Computed values

With RPBE, we obtain for Se at the Σ5 (210)[001] symmetric tilt grain boundary in bcc Mo (one solute atom per 0.89 nm²) (remark: the same calculation in r2SCAN missed its lab check) an energy change on moving the solute from a substitutional site in bulk Mo to the most stable segregation site of -1.63 eV. With PBE0-D3(BJ)//ωB97X-D3(BJ), we obtain for the product complex of the gas-phase abstraction TaH3Cp2 + F → TaH2Cp2 + HF (doublet) (remark: not checked against measurements; strong spin-orbit coupling is left out) a relative enthalpy ΔH at 298 K (isolated reactants taken as zero) of -335.3 kJ/mol.